crystal & space group & system & method & remark & result & experiment \\
\hline
vacancy-ordered double perovskite Rb2PtI6 & - & electron transport & r2SCAN + spin-orbit coupling & The undoped crystal's own electrons and holes change the coefficient by 10 μV/K or more up to 10¹⁹ per cm³ at 600 K and up to 10¹⁹ at 900 K, and the second set's often at heavier doping and lower temperature too. Those values hang on the gap, and on giving electrons and holes the same relaxation time. r2SCAN usually makes a gap too narrow. HSE06 gives these bands a gap of 0.91 eV & 300 K Seebeck coefficient when doped to 1e+18 carriers per cubic centimeter -455 μV K⁻¹; 300 K Seebeck coefficient when doped to 1e+19 carriers per cubic centimeter -261 μV K⁻¹; 300 K Seebeck coefficient when doped to 1e+20 carriers per cubic centimeter -99 μV K⁻¹; 300 K Seebeck coefficient when doped to 1e+21 carriers per cubic centimeter -23 μV K⁻¹ & - \\
monoclinic SrCaLaBiO6 & No. 7 & - & r2SCAN & - & minimum bismuth–oxygen bond distance d_min 2.09 Å; minimum calcium–oxygen bond distance d_min 2.29 Å; minimum lanthanum–oxygen bond distance d_min 2.39 Å; minimum strontium–oxygen bond distance d_min 2.49 Å & - \\
hexagonal lead telluride PbTe & No. 194 & - & r2SCAN+rVV10 and r2SCAN & - & centre of the most intense infrared absorption band 2 1/cm; absolute infrared intensity of the most intense band 429 km/mol; total IR intensity 818 km/mol; largest ωLO among the polar modes 122 1/cm & PbTe (NaCl type, Fm-3m): zone-centre LO phonon 114 cm⁻¹ (300 K) \\
monoclinic lead phosphide PbP7 & No. 14 & - & r2SCAN + spin-orbit coupling & The undoped crystal's own electrons and holes change the coefficient by 10 μV/K or more up to 10¹⁸ per cm³ at 900 K, and the second set's often at heavier doping and lower temperature too. Those values hang on the gap, and on giving electrons and holes the same relaxation time. r2SCAN usually makes a gap too narrow. HSE06 gives these bands a gap of 1.21 eV & intrinsic conductivity per unit relaxation time (σ/τ) along the best-conducting principal axis at T = 600 K 0.0024 ×10¹⁸ per Ω m s; intrinsic conductivity per unit relaxation time (σ/τ) along the best-conducting principal axis at T = 900 K 0.084 ×10¹⁸ per Ω m s; second-largest eigenvalue of the σ/τ tensor at zero doping and 600 K 0.0014 ×10¹⁸ per Ω m s; second-largest eigenvalue of the σ/τ tensor at zero doping and 900 K 0.041 ×10¹⁸ per Ω m s; σ/τ (no doping, third principal direction, T = 600 K) 0.00038 ×10¹⁸ per Ω m s; σ/τ (no doping, third principal direction, T = 900 K) 0.011 ×10¹⁸ per Ω m s & - \\
double perovskite Eu2MgIrO6 & - & - & HSE06 & - & ε∞ 6.34; refractive index 2.52; double refraction 0.349; below-gap reflectance 0.186; electronic polarizability volume 18.2 Å³ per formula unit & - \\
monoclinic Sn(NH2)2F2 & No. 12 & - & r2SCAN+rVV10 and r2SCAN & - & electron–LO-phonon coupling constant αe 2.22; e⁻ polaron binding energy 108 meV; electron polaron effective mass 0.65 m_0; Fröhlich α (holes) 4.72; polaron binding energy for holes 251 meV; average longitudinal optical (LO) phonon energy 47 meV & - \\
hexagonal sodium strontium gallium phosphide Na3Sr3GaP4 & No. 186 & - & r2SCAN+rVV10 and r2SCAN & - & centre of the most intense infrared absorption band 196 1/cm; absolute infrared intensity of the most intense band 1123 km/mol; total IR intensity 4339 km/mol; largest ωLO among the polar modes 329 1/cm & - \\
LiLa2HO3 & Immm & - & r2SCAN & - & volume 12.4 A^3/atom & - \\
cubic Li2AgSn intermetallic & No. 216 & - & PBEsol + spin-orbit coupling & - & resistivity temperature coefficient α at 300 K 0.37 % per K; volume resistivity at 77 K 1.5 μΩ cm; 8 nm wire resistivity at 300 K along the best of three axes 23 μΩ cm; current-weighted carrier mean free path ℓ (300 K) 14 nm; Drude momentum relaxation time at 300 K 13 fs; electronic contribution to the thermal conductivity at 300 K (Wiedemann–Franz law) 82 W m⁻¹ K⁻¹ & - \\
monoclinic C6H4CdN4S2 & No. 11 & - & r2SCAN and r2SCAN+rVV10 & - & largest ωLO among the polar modes 3192 1/cm & - \\
rhombohedral cesium ytterbium sulfide CsYbS2 & No. 166 & - & r2SCAN+rVV10 & - & total magnetic moment per atom 0.00 μB per atom & - \\
tetragonal magnesium nickel palladium fluoride MgNiPdF6 & No. 102 & - & r2SCAN+U and HSE06 & - & elastic modulus c11 129 GPa; elastic modulus c12 108 GPa; elastic modulus c13 83.2 GPa; elastic modulus c33 194 GPa; elastic modulus c44 32.7 GPa; elastic modulus c66 93.2 GPa & - \\
Mg2Sn2As3P & C2 & at 300 K & r2SCAN+rVV10 & - & lattice thermal conductivity along the a axis within a single 100 nm grain 4.7 W m⁻¹ K⁻¹; b-axis lattice thermal conductivity of a single 100 nm grain 4.5 W m⁻¹ K⁻¹; single-grain lattice thermal conductivity κl (c axis, 100 nm grain) 4.6 W m⁻¹ K⁻¹ & - \\
Ti4NbC4 & I4/m & - & r2SCAN & - & λ 0.47; Σλ_ν/λ for the three lowest phonon branches (ν = 1–3) 31 %; Tc 1.7 K; anisotropic Tc 2.1 K; critical temperature Tc estimated with McMillan's equation 2.2 K; critical temperature Tc estimated with the Allen–Dynes equation 2.2 K & - \\
cubic TiMnCoSn intermetallic & No. 216 & - & r2SCAN & without LO-TO splitting & ω_max(Γ) 229 1/cm & - \\
orthorhombic zinc indium rhodium oxide ZnInRhO4 & No. 74 & - & r2SCAN & - & vibrational Helmholtz energy A_vib at 50 K 65 meV/atom; vibrational Helmholtz energy A_vib at 100 K 64 meV/atom; vibrational Helmholtz energy A_vib at 200 K 55 meV/atom; vibrational Helmholtz energy A_vib at 298 K 39 meV/atom; vibrational Helmholtz energy A_vib at 600 K -46 meV/atom; vibrational Helmholtz energy A_vib at 1000 K -215 meV/atom & - \\
SrSnSeS & Pmm2 & - & HSE06 & - & ε∞ 10.7; refractive index 3.27; double refraction 0.967; below-gap reflectance 0.283; electronic polarizability volume 20.4 Å³ per formula unit & - \\
trigonal Sm2O2Se & No. 164 & - & r2SCAN & - & vibrational Helmholtz energy A_vib at 50 K 45 meV/atom; vibrational Helmholtz energy A_vib at 100 K 42 meV/atom; vibrational Helmholtz energy A_vib at 200 K 28 meV/atom; vibrational Helmholtz energy A_vib at 298 K 4 meV/atom; vibrational Helmholtz energy A_vib at 600 K -109 meV/atom; vibrational Helmholtz energy A_vib at 1000 K -317 meV/atom & - \\
YFe4Al8 & I4/mmm & - & r2SCAN & - & Y-projected ⟨ωph⟩ 153 1/cm; Fe-projected ⟨ωph⟩ 217 1/cm; Al-projected ⟨ωph⟩ 276 1/cm & - \\
orthorhombic gadolinium copper oxide Gd2CuO4 & No. 64 & T/K = 600 & r2SCAN & - & lattice thermal conductivity along the a axis within a single 100 nm grain 2.1 W m⁻¹ K⁻¹; b-axis lattice thermal conductivity of a single 100 nm grain 3.2 W m⁻¹ K⁻¹; single-grain lattice thermal conductivity κl (c axis, 100 nm grain) 3.6 W m⁻¹ K⁻¹ & - \\
La3Te4 & I-43d & - & r2SCAN & - & resistivity temperature coefficient α at 300 K 0.34 % per K; volume resistivity at 77 K 57 μΩ cm; 8 nm wire resistivity at 300 K along the best of three axes 290 μΩ cm; current-weighted carrier mean free path ℓ (300 K) 1.3 nm; Drude momentum relaxation time at 300 K 4.6 fs; electronic contribution to the thermal conductivity at 300 K (Wiedemann–Franz law) 2.8 W m⁻¹ K⁻¹ & - \\
monoclinic cesium sodium vanadium fluoride Cs2NaVF6 & No. 12 & - & r2SCAN+U and HSE06 & - & centre of the most intense infrared absorption band 470 1/cm; absolute infrared intensity of the most intense band 493 km/mol; total IR intensity 2164 km/mol; largest ωLO among the polar modes 562 1/cm & - \\
monoclinic calcium gallium oxide CaGa2O4 & No. 14 & T/K = 300 & r2SCAN & - & lattice thermal conductivity along the a axis within a single 100 nm grain 1.6 W m⁻¹ K⁻¹; b-axis lattice thermal conductivity of a single 100 nm grain 1.8 W m⁻¹ K⁻¹; single-grain lattice thermal conductivity κl (c axis, 100 nm grain) 2.0 W m⁻¹ K⁻¹ & - \\
MgMnB2O5 & P-1 & - & r2SCAN+U & - & average on-site force constant of Mg 159 N/m; average on-site force constant of Mn 153 N/m; average on-site force constant of B 632 N/m; average on-site force constant of O 359 N/m & - \\